Fe3NiB4 in Imm2, -3% uniaxial strain along [001] / PBEsol / magnetization M: 0.4 Bohr magnetons per atom
rhombohedral FeZn2O3F in R-3c, No. 167 / r2SCAN / magnetization M: 0.0 Bohr magnetons per atom
iron(II) iodide, isolated sheet / PBEsol / magnetization M: 1.3 Bohr magnetons per atom
hexagonal Zn2NiFe2Y in P6/mmm, No. 191 / PBE / magnetization M: 0.8 Bohr magnetons per atom
monoclinic Mn5Sn2Li5O12 in C2, No. 5 / PBE+U / magnetization M: 1.0 Bohr magnetons per atom
MnMg2S3 in I-4m2 / PBE / magnetization M: 0.0 Bohr magnetons per atom
tetragonal Nb2FeNaO6 in P4/mmm, No. 123 / PBEsol / magnetization M: 0.3 Bohr magnetons per atom
orthorhombic Ni5Pt in Pmmm, No. 47 / r2SCAN / magnetization M: 0.7 Bohr magnetons per atom